an O vacancy with added 2 H near the interface of monoclinic HfO2(001) on amorphous SiO2, 2.5 Å into the monoclinic HfO2 from interface 1
functional: HSE06
remark: one site in one model; not checked against measurements
binding energy (positive if bound) relative to 2 separate atoms of interstitial H 4.7 Å into the monoclinic HfO2 (Fermi level at mid-gap of monoclinic HfO2): 1.58 eV
binding energy (positive if bound) relative to 2 separate atoms of interstitial H 4.7 Å into the monoclinic HfO2 (Fermi level at the CBM of monoclinic HfO2): 0.63 eV